Computed values

When TiSnSe$_{4}$ [P$\bar{3}$m1] is calculated with PBE+D3(BJ), the mean atomic volume is 23.2 Å³ per atom.
When ordered AlTe$_{0.25}$Se$_{0.375}$S$_{0.375}$ [Cm] is calculated with PET-OMat-S+D3(BJ) (machine-learned potential), the mean atomic volume is 24.8 Å³ per atom.
When CuIn$_{2}$SnO$_{6}$ [P$\bar{6}$m2] is calculated with r²SCAN, the mean atomic volume is 12.6 Å³ per atom.
We ran r2SCAN+rVV10 on lutetium phosphate [I4$_{1}$/amd] (cell parameters taken from LuVO$_{4}$) and found that its effective mass of electrons is 0.45 m_e.
When ordered SrHf$_{0.5}$Ti$_{0.5}$O$_{3}$ [Amm2] is calculated with r²SCAN (remark: doubtful: it includes the strain energy of another functional's geometry), the formation enthalpy is -3.59 eV/atom.
We ran GGA-PBE on Ti$_{3}$VNi$_{2}$Al$_{6}$ [P2/m] and found that its formation enthalpy is -0.43 eV/atom.
We ran GFN1-xTB (tight binding) on Bi$_{2}$Se [P$\bar{3}$m1] (-1.2% (10$\bar{1}$0) biaxial strain) and found that its energy difference ΔE with respect to the unstrained lattice is -1.602 meV atom⁻¹ and its average of the two in-plane principal stresses (tension taken as positive) is -1.308 GPa.
We ran r²SCAN on ordered Al$_{1.5}$Ga$_{0.5}$O$_{3}$ [Cm] and found that its effective mass of electrons is 0.37 m_e.
When a 2D sheet of Mo$_{3}$S$_{4}$Se$_{2}$ is calculated with GGA-PBE (remark: doubtful), the electron affinity χ is 3.88 eV.
We ran r²SCAN on VTiCN [R3m] (+1.2% uniaxial strain parallel to [0001]) and found that its mean atomic volume is 9.4 Å³ per atom.
When a 2D sheet of lead(II) oxide is calculated with GGA-PBEsol, the electron affinity χ is 2.21 eV.
When delta′-LiAl$_{3}$ is calculated with GGA-PBEsol, the D(E) averaged from about 0.2 eV below to about 0.2 eV above E$_{F}$ is 0.327 states/eV per atom and the average band velocity magnitude at E$_{F}$ is 11.53 10⁵ m/s.
When ordered Cd$_{0.5}$Hg$_{0.5}$Se [P$\bar{4}$m2] (+1% biaxial strain in (001), no Poisson relaxation) is calculated with GGA-PBE, the energy difference ΔE with respect to the unstrained lattice is 1.686 meV atom⁻¹ and the average of the two in-plane principal stresses (tension taken as positive) is 0.877 GPa.
We ran GGA-PBEsol on LiGaMo$_{2}$O$_{8}$ [P$\bar{1}$] (-3.6% biaxial strain in (010), no Poisson relaxation) and found that its effective mass of electrons is 3.87 m_e.
When Rb4TiSe4 [P-43m] is calculated with MACE-MPA-0 (machine-learned potential), the bulk modulus is 14 GPa.
Experiment gives C (diamond, Fd-3m) a shear modulus of 535 GPa (isotropic average), a Young's modulus of 1200 GPa (298 K), a Poisson's ratio of 0.07 (298 K) and a Knoop hardness of 103 GPa. We ran GGA-PBEsol on C [P43212] and found that its polycrystalline shear modulus in the Voigt-Reuss-Hill approximation is 500.6 GPa, its Young's modulus (Voigt–Reuss–Hill average) is 1073 GPa, its relative energy E$_{rel}$ (reference: R$\bar{3}$ structure) is 67.24 meV atom⁻¹, its VRH Poisson's ratio is 0.072 and its calculated Vickers hardness (empirical relation) is 75.58 GPa.